Simulation summary

Within PBE+D3, an In-for-Si substitution in a sheet of silicon disulfide (SiS<sub>2</sub>) (1 in 8) (remark: doubtful: it includes the strain energy of another functional's geometry) is found to have a substitution energy of 1.85 eV.